Task: estimate the r2SCAN result for Hf₂TiSi₂ in P4/mbm.
Answer: abs(C_Q) for Ti 1.73 MHz, highest NQR transition frequency for Ti 0.371 MHz, V_zz at the Si nucleus 2.01 ×10²¹ V/m² and Si quadrupolar asymmetry parameter η_Q 0.13

Task: estimate the r2SCAN+rVV10 result for CsHgZnCl5 in C2/c.
Answer: abs(C_Q) for Zn 3.48 MHz and highest NQR transition frequency for Zn 0.980 MHz

Q: What does r2SCAN give for Ir2VGa in P4/mmm?
A: The abs(C_Q) for Ga is 11.9 MHz and the highest NQR transition frequency for Ga is 5.96 MHz.

Task: estimate the r2SCAN result for Cr₂Ni₉Ga in P4/mmm.
Answer: abs(C_Q) for Ga 0.283 MHz and highest NQR transition frequency for Ga 0.141 MHz

Task: estimate the r2SCAN+U result for Na₂CuP₄O₁₂ in C2/c.
Answer: abs(C_Q) for Cu 102 MHz and highest NQR transition frequency for Cu 51.2 MHz

Task: estimate the r2SCAN result for ordered Cs₀.₅K₀.₅SbO₂ in C2.
Answer: abs(C_Q) for K 5.13 MHz and highest NQR transition frequency for K 2.65 MHz

Q: What does r2SCAN give for Zr2Mo2C3 in C2/m?
A: The abs(C_Q) for Mo is 7.30 MHz and the highest NQR transition frequency for Mo is 2.18 MHz.

Task: estimate the r2SCAN result for TiGaAl in Cmcm.
Answer: abs(C_Q) for Ga 31.0 MHz, highest NQR transition frequency for Ga 17.5 MHz, V_zz at the Al nucleus -0.05 ×10²¹ V/m², Al quadrupolar asymmetry parameter η_Q 0.72, abs(C_Q) for Al 0.191 MHz and highest NQR transition frequency for Al 0.053 MHz

Task: estimate the r2SCAN result for Ti2RuPd in P4/mmm.
Answer: abs(C_Q) for Ru 36.7 MHz, highest NQR transition frequency for Ru 11.0 MHz, V_zz at the Pd nucleus -0.95 ×10²¹ V/m², Pd quadrupolar asymmetry parameter η_Q 0.00, abs(C_Q) for Pd 15.2 MHz and highest NQR transition frequency for Pd 4.55 MHz

Task: estimate the r2SCAN+rVV10 result for MgSb₂F₈ in C2/m.
Answer: abs(C_Q) for Sb 332 MHz and highest NQR transition frequency for Sb 91.1 MHz

Q: What does r2SCAN give for Ti₃MnAl₃Ge₂ in P6̄2m?
A: The abs(C_Q) for Mn is 5.56 MHz, the highest NQR transition frequency for Mn is 1.67 MHz, the V_zz at the Al nucleus is -2.25 ×10²¹ V/m², the Al quadrupolar asymmetry parameter η_Q is 0.29, the abs(C_Q) for Al is 7.97 MHz and the highest NQR transition frequency for Al is 2.35 MHz.

Q: What does r2SCAN give for La₆Ni₄RuAl₃Sn in P6̄m2?
A: The abs(C_Q) for Al is 3.89 MHz, the highest NQR transition frequency for Al is 1.15 MHz, the V_zz at the Sn nucleus is 10.7 ×10²¹ V/m² and the Sn quadrupolar asymmetry parameter η_Q is 0.00.

Q: What does r2SCAN give for NiIr₃Zn₄ in I4/mmm?
A: The abs(C_Q) for Zn is 4.58 MHz and the highest NQR transition frequency for Zn is 1.23 MHz.

Q: What does r2SCAN give for LaPdSn in Pnma?
A: The abs(C_Q) for Pd is 86.8 MHz, the highest NQR transition frequency for Pd is 25.2 MHz, the V_zz at the Sn nucleus is 8.74 ×10²¹ V/m² and the Sn quadrupolar asymmetry parameter η_Q is 0.13.

Task: estimate the r2SCAN result for CaSbO₂Cl in Cmcm.
Answer: abs(C_Q) for Sb 396 MHz, highest NQR transition frequency for Sb 118 MHz, V_zz at the O nucleus 5.84 ×10²¹ V/m², O quadrupolar asymmetry parameter η_Q 0.81, abs(C_Q) for O 3.62 MHz and highest NQR transition frequency for O 0.987 MHz

Q: What does r2SCAN give for BaTa₂O₆ in P4/mmm?
A: The abs(C_Q) for Ta is 336 MHz and the highest NQR transition frequency for Ta is 72.0 MHz.